With DD-r2SCAN, we obtain for a Sc-for-Y substitution in cubic yttrium sesquioxide (Y site with O coordination number 6 and average bond distance 2.28 Å, supercell moment 0 μB for charge 0, 1 μB for charge -1) (remark: from an extrapolated curve; such barriers missed their lab check, and real ones can be far lower) a classical capture barrier from the configuration-coordinate curves (electron capture at charge 0) of 0.10 eV and a Marcus capture barrier (electron capture at charge 0) of 0.10 eV. With HSE06 on r2SCAN geometries, we obtain for an O atom (bonded to 3 Ga at 1.78 to 1.92 Å) in amorphous Ga2O3 (a-Ga2O3) (no defects, quench #5) (remark: such values missed their lab check; a learned potential made the glass) a quadrupole coupling C_Q of ¹⁷O of 5.54 MHz. With r2SCAN on r2SCAN+rVV10 geometries, we obtain for a surface O atom (bonded to H and Al, and to Hf of the adsorbate; donating an H bond to O; 0.1 Å above the adsorbate-free surface's top heavy atom) beside intact adsorbed Hf(NMe2)4 on AlN(10-10), with one OH on each top Al and one H on each top N (coverage 1.08 per nm²) (remark: the surface is metastable, as it has a lower form; at best metastable, as a reacted form is lower) a Bader charge of O (ground state) of -1.50 e and a Bader charge of O (with the core hole, counting its charge) of -0.92 e. Calculations on a surface O atom (bonded to 2 Al, and to V of the adsorbate; accepting an H bond from O; 0.1 Å above the adsorbate-free surface's top heavy atom) beside the adsorbed product of the step O-H* + VO(OiPr)3 → O-VO(OiPr)2* + iPrOH on hydroxylated α-Al2O3(0001), with 15.3 bridging OH per nm² (coverage 0.73 per nm²) with r2SCAN ΔSCF on r2SCAN+rVV10 geometries (remark: its lab check passed, but had no case like this; the product may have lower forms) yield a core-level O 1s binding energy (from the vacuum level of the adsorbate-free surface, calibrated to one measured line) of 534.81 eV, a core-level O 1s binding-energy shift (relative to the substrate's own line) of 0.57 eV, an initial-state part of the O 1s shift (relative to the substrate's own line) of 1.25 eV and a final-state (screening) part of the O 1s shift (relative to the substrate's own line) of -0.68 eV. Calculations on a Cl atom (bonded to C of the surface) of reacted SiCl4 (split into Cl3Si (on C) and Cl (on C)) on unpassivated diamond (100) 2×1 with symmetric dimers (at a coverage of 0.99/nm²) with PBEsol ΔSCF on r2SCAN+rVV10 geometries (remark: not checked against measurements; other products may be lower) yield a core-level Cl 2p3/2 binding-energy shift (relative to Cl bonded to Si in gaseous SiCl4) of -1.61 eV. With GGA-PBEsol, we obtain for Si diffusing along the Σ7 (321) grain boundary with symmetric tilt about [-111] in face-centred cubic Rh (remark: the same calculation in r2SCAN missed its lab check) a segregation energy from its most stable site in bulk Rh (negative if bound) of -0.89 eV. With ωB97M-V with measured sublimation enthalpies, we obtain for the reaction Co(tmeda)Cl2(g) + HCHO(g) → Co(s) + CH3N(CH3)CHCHN(CH3)CH3(g) + CO(g) + H2(g) + 2 HCl(g) (tmeda: tetramethylethylenediamine) (remark: this method missed its lab check) a reaction enthalpy at 298 K of 2.39 eV. With r2SCAN+rVV10, we obtain for the band of the N-C stretch of CH2 bonded to C and N (mixed with the N-C stretch of CH3 bonded to N; one mode per cell) at the reacting site after the step (O)2Hf(NEtMe)2* + H2O → (O)2Hf(NEtMe)(OH)* + HNEtMe (earlier: Hf(NEtMe)4 binds at O-H and loses NEtMe as HNEtMe, then the grafted group loses NEtMe as HNEtMe to another O-H) on amorphous SiO2 with 4.1 OH per nm² (1.5 nm² cell) (remark: not checked against measurements; one small patch, and a learned potential made the glass; the product may have lower forms) an infrared intensity (per cell, field normal to the surface) of 0.7 km/mol. With r2SCAN meta-GGA, we obtain for a pair made of a Si-for-Hf substitution and a Ta-for-Hf substitution in o-hafnium(IV) oxide (Pca2_1, orthorhombic) (charge +1, C1 symmetry, local vibrational mode: the highest of 3) (remark: its lab check passed, but had no case like this; the structure may be metastable in r2SCAN) a harmonic wavenumber of 877 cm-1, a harmonic wavenumber (³⁰Si in place of ²⁸Si at the defect's Si) of 868 cm-1 and a harmonic wavenumber (¹⁸O in place of ¹⁶O at an O 1.67 Å from the defect's Si) of 847 cm-1. Calculations on a Ga atom (neighbours O at 1.81, 1.82, 1.83 and 1.86 Å; nearest metal Zn at 2.81 Å; 2.29 Å from the defect) at interstitial H (charge +1; as a hydroxyl; nearest metals Ga at 2.3 Å, Ga at 2.3 Å, Zn at 2.4 Å, Ga at 2.7 Å and Zn at 3.0 Å) in amorphous gallium zinc oxide with an atomic Ga:Zn ratio of 1:1 with r2SCAN meta-GGA (remark: not checked against measurements; a learned potential made the glass; includes a lasting rearrangement of the glass; without the cell's charged background, about 0.2 eV higher per unit of positive charge; with the core hole its sign may differ) yield an initial-state Ga 1s binding-energy shift (relative to its element's mean in the defect-free film) of -0.18 eV and an initial-state Ga 1s binding-energy shift (relative to the same atom without the defect) of -0.23 eV. With HSE06 on r2SCAN geometries, we obtain for an O atom (bonded to 2 Ga and 1 Zn at 1.78 to 2.02 Å) in amorphous gallium zinc oxide with an atomic Ga:Zn ratio of 2:1 (no defects, quench #7) (remark: such values missed their lab check; a learned potential made the glass) a quadrupole coupling C_Q of ¹⁷O of 5.91 MHz. With RPBE ΔSCF on r2SCAN+rVV10 geometries, we obtain for a Cl atom (bonded to P, and to Ru of the surface; one of 2 alike) of intact adsorbed PCl3 on pristine ruthenium (0001) substrate (at a coverage of 0.99/nm²) (remark: not checked against measurements; at best metastable, as a reacted form is lower) a core-level Cl 2p3/2 binding-energy shift (relative to Cl bonded to P in gaseous PCl3, after adding the adsorbate-free surface's work function) of -2.46 eV. Calculations on SiBr3CH3* → SiBr2CH3* + Br* on the Si-terminated Mo5Si3(110) surface with harmonic transition-state theory on RPBE//rev-vdW-DF2 (remark: DFT didn't follow the whole path) yield a log10 of the backward rate constant in s⁻¹ (300 °C, per site at unit coverages) of -2.4 and a log10 of the reaction probability per collision from the gas (300 °C) of -14.5. Calculations on the reaction PtCl2(CO)2* → PtCl(CO)2* + Cl* on Si-terminated PtSi(011) (axes b < a < c) precovered with 5.7 I per nm² (1.58 nm² cell) with harmonic transition-state theory on rev-vdW-DF2 (remark: this method missed its lab check on clean surfaces' barriers; the surface itself rearranges; it may split as it lands; the barrier may be far too high, as the top wasn't joined to the reactant; no saddle, as the path falls straight to the products; may be too fast, as any rise to the separated fragments isn't counted) yield a log10 of the forward rate constant in s⁻¹ (200 °C) of 4.7, a log10 of the forward rate constant in s⁻¹ (300 °C) of 6.0 and a log10 of the forward rate constant in s⁻¹ (400 °C) of 7.0. With ωB97X-D3(BJ), we obtain for gaseous GaMe3(py) (name: trimethyl(pyridine)gallium) a zero-point energy of 5.423 eV. With r2SCAN meta-GGA, we obtain for Os solute in tetragonal NbAl3 (niobium trialuminide) (I4/mmm, tetragonal) (Δμ_i ≤ 0 and vacancy E_f ≥ 0 as the only bounds on the rich limits, no limits from other compounds) (remark: this method missed its lab check) an equilibrium activation energy of diffusion by Al vacancies, from its most stable site (Nb-rich) of 2.85 eV and an equilibrium activation energy of diffusion by Al vacancies, from its most stable site (Al-rich) of 5.77 eV.